Computed values

With r2SCAN+D3(BJ), we obtain for a neutral In vacancy in InAsO4 (Cmcm) (36-atom cell) a total magnetization of the cell of 1 μB and a largest local spin magnetic moment μ_spin of 0.697 μB.
With HSE03, we obtain for the (100) Rb4OBr2 surface (I4/mmm) (10.8 Å thin film) an ionization potential of 2.93 eV.
Calculations on an Ag-on-Rh substitution (AgRh) in La2Rh3Au (R-3m) (1 of 12 replaced) with hybrid DFT (HSE06) yield a DOS near EF (about ±0.4 eV) of 0.527 states/eV per atom.
With DFT (r2SCAN), we obtain for a neutral Ga vacancy (VGa) (site 1 of 2) in Ga6AlAs7 (R3) (42-atom host supercell) (remark: doubtful) a total magnetization of the cell of 0.000 μB and a largest local spin magnetic moment μ_spin of 0.000 μB.
With TASK, we obtain for a (110) film of CV2 (about 7 Å thick, with Mo for the outermost V) a workfunction of 2.62 eV.
With DFT (r2SCAN), we obtain for the (100) Y5PtS4 surface (I4/mmm) (7.8 Å thin film) a workfunction of 2.97 eV.
Calculations on the (101) Rh5Zn surface (P4/mmm) (13.1 Å thin film) with optB86b-vdW (remark: doubtful: it includes the strain energy of another functional's geometry) yield a surface energy σ of 2.60 J/m^2.
Calculations on the (010) TiFeSi surface (Pnma) (3.9 Å thin film) with DFT (PBEsol) yield a workfunction of 4.45 eV.
With PET-OMAD-S (machine-learned potential), we obtain for BaMgPt2Al (I-4m2) an isotropic shear modulus μ (Hill approximation) of 29.86 GPa, a VRH Young's modulus of 79.72 GPa, an elastic stiffness c11 of 115.9 GPa, an elastic stiffness c12 of 56.38 GPa, an elastic stiffness c13 of 64.68 GPa and an elastic stiffness c33 of 122.8 GPa.
Calculations on Sr substituting for Ca in BaCaTe4 (P4/nbm) (1 in 8) with DFT (LDA) (remark: doubtful: it includes the strain energy of another functional's geometry) yield a substitutional energy of -0.24 eV.
With BEEF-vdW, we obtain for Sr2AgZn (Pm) a volume per atom of 33.1 Å3/atom.
With DFT (r2SCAN), we obtain for CaRhGa3 (I4mm) an a-axis lattice constant of 4.227 Å and a unit-cell edge length c of 10.66 Å.